Simulation summary

- TaPt3S4Se4 (P3m1), substitutional Br impurity at the S site (site 4 of 4), 1-in-12 replacement: MS1 DOS near E_F (about ±0.4 eV) 0.179 states/eV per atom
- hafnium tantalum vanadium carbide (HfTa2V3C6) (P4mm), neutral vanadium-site vacancy (site 1 of 3), 48-atom host supercell: SG4 DOS near E_F (about ±0.4 eV) 0.387 states/eV per atom
- barium copper aluminum silicide (BaCuAlSi2) (I-4m2), substitutional As impurity at the Si site, 1-in-10 replacement: OFR2 DOS near E_F (about ±0.4 eV) 0.326 states/eV per atom
- Sc3ZnO (P63/m), N substituting for O, 1 in 6: GGA-PBEsol DOS near E_F (about ±0.4 eV) 0.817 states/eV per atom
- intermetallic CrFeNi6 (P4/mmm), neutral Cr-on-Ni antisite defect (next to 4 Cr and 8 Ni), 32-atom host supercell: GGA-PBEsol (remark: doubtful) DOS near E_F (about ±0.4 eV) 1.103 states/eV per atom, spin polarisation in the vicinity of the Fermi level 2.07 %, net spin magnetisation per cell 25.08 Bohr magnetons, highest spin magnetic moment among all atomic sites 2.900 Bohr magnetons
- Sc2SbBi (P63/mmc): GGA-PBEsol DOS near E_F (about ±0.4 eV) 0.298 states/eV per atom, G_VRH 35.39 GPa, Young's modulus (Voigt–Reuss–Hill average) 90.51 GPa, second-order elastic constant C11 98.57 GPa, second-order elastic constant C12 46.34 GPa, second-order elastic constant C13 54.75 GPa
- intermetallic Ca4MgGa3 (P4/mmm), neutral Ga-site vacancy (site 2 of 3), 32-atom host supercell: DFT-LDA DOS near E_F (about ±0.4 eV) 0.532 states/eV per atom
- Ba2AgGa3 (Fmmm), Hf substituting for Ba (next to 2 Ag and 10 Ga), 1 in 8: r2SCAN meta-GGA DOS near E_F (about ±0.4 eV) 0.464 states/eV per atom
- nickel germanide (Ni2Ge) (P63/mmc), substitutional Ga impurity at the Ni site (11-fold site), 1-in-24 replacement: GGA-PBEsol DOS near E_F (about ±0.4 eV) 0.554 states/eV per atom
- Fe6NiPt (P4/mmm): DFT-LDA DOS near E_F (about ±0.4 eV) 1.146 states/eV per atom, spin polarisation in the vicinity of the Fermi level -46.60 %, highest spin magnetic moment among all atomic sites 2.668 Bohr magnetons
- ordered Zr0.5Ti0.5TaSi4 (Amm2), neutral Zr-on-Ta antisite defect, 36-atom host supercell: HSE06 hybrid DFT DOS near E_F (about ±0.4 eV) 0.325 states/eV per atom
- YNi2Ga (P63/mmc), neutral C interstitial, 32-atom cell: DFT-LDA DOS near E_F (about ±0.4 eV) 0.615 states/eV per atom
- awaruite (Ni3Fe): r2SCAN+rVV10 DOS near E_F (about ±0.4 eV) 0.606 states/eV per atom, spin polarisation in the vicinity of the Fermi level -56.67 %, highest spin magnetic moment among all atomic sites 3.187 Bohr magnetons [measured: ordered moment 3 μB (for Fe, ordered alloy, approximate value, neutron scattering)]
- UScS3 (Cmcm), Sb substituting for S (site 1 of 2), 16.7% Sb: vdW-DF2 DOS near E_F (about ±0.4 eV) 0.828 states/eV per atom, spin polarisation in the vicinity of the Fermi level 67.53 %, net spin magnetisation per cell 4.576 Bohr magnetons, highest spin magnetic moment among all atomic sites 2.225 Bohr magnetons
- hafnium niobium nickel silicide (HfNbNiSi2) (C2/m), substitutional Mn impurity at the Ni site, 1-in-6 replacement: r2SCAN meta-GGA DOS near E_F (about ±0.4 eV) 0.486 states/eV per atom
- hafnium vanadium indium carbide (HfV3In2C2) (P3m1), substitutional Mo impurity at the vanadium site (site 3 of 3), 1-in-12 replacement: HSE06 hybrid DFT DOS near E_F (about ±0.4 eV) 0.441 states/eV per atom
- intermetallic Sc2Ag3 (I4/mmm), neutral N interstitial defect, 25-atom host supercell: DFT-LDA DOS near E_F (about ±0.4 eV) 0.671 states/eV per atom
- magnesiocoulsonite (MgV2O4), substitutional Ca impurity at the vanadium site, with 25% calcium: SCAN (remark: not the ground state; doubtful: the cells may differ in a second way, such as a distortion that only some of them made, so their differences needn't come from the stated change) DOS near E_F (about ±0.4 eV) 0.327 states/eV per atom
- Ge2Si5C (P3m1), substitutional Ga impurity at the Si site (site 3 of 5), 1-in-20 replacement: GFN1-xTB (tight binding) DOS near E_F (about ±0.4 eV) 0.197 states/eV per atom
- hafnium niobium nitride (Hf5NbN6) (R32), substitutional Ti impurity at the Hf site (site 2 of 2), 1-in-20 replacement: HSE06 hybrid DFT DOS near E_F (about ±0.4 eV) 0.234 states/eV per atom
- intermetallic WRuCo2 (P4/mmm): r2SCAN meta-GGA DOS near E_F (about ±0.4 eV) 0.750 states/eV per atom
- ordered NiSi0.875Ge0.125 (R3): DFT-LDA DOS near E_F (about ±0.4 eV) 0.369 states/eV per atom
- intermetallic TiCoAl4 (Amm2), neutral Co-site vacancy, 36-atom host supercell: HISS DOS near E_F (about ±0.4 eV) 0.357 states/eV per atom
- delta-AuSn (P63/mmc), Mo substituting for Au, 1 in 16: DFT-LDA DOS near E_F (about ±0.4 eV) 0.443 states/eV per atom
- CaPt4Al6 (P-6m2), In substituting for Al (5-fold site), 1 in 18: GGA-PBEsol DOS near E_F (about ±0.4 eV) 0.371 states/eV per atom
- intermetallic BaMg2Au2 (I4/mmm), substitutional Ag impurity at the Au site, 1-in-10 replacement: HSE06 hybrid DFT DOS near E_F (about ±0.4 eV) 0.441 states/eV per atom
- titanium niobium silicide (TiNb2Si2) (P4/mbm), substitutional Ge impurity at the Si site, 1-in-12 replacement: HSE06 hybrid DFT DOS near E_F (about ±0.4 eV) 0.241 states/eV per atom
- intermetallic HfRhAl (Pnma), substitutional Zn impurity at the Al site, 1-in-8 replacement: r2SCAN meta-GGA DOS near E_F (about ±0.4 eV) 0.445 states/eV per atom
- intermetallic NbIrNi4 (F-43m): HSE03 DOS near E_F (about ±0.4 eV) 0.720 states/eV per atom
- intermetallic Fe2Pt (Pnma), neutral B interstitial defect, 24-atom host supercell: r2SCAN meta-GGA DOS near E_F (about ±0.4 eV) 0.651 states/eV per atom, spin polarisation in the vicinity of the Fermi level -57.62 %, net spin magnetisation per cell 49 Bohr magnetons, highest spin magnetic moment among all atomic sites 3.142 Bohr magnetons
- ordered Ga6Te2.5Se0.5S2 (P2/m): r2SCAN meta-GGA DOS near E_F (about ±0.4 eV) 0.323 states/eV per atom
- intermetallic AuIn (P63/mmc): r2SCAN meta-GGA DOS near E_F (about ±0.4 eV) 0.384 states/eV per atom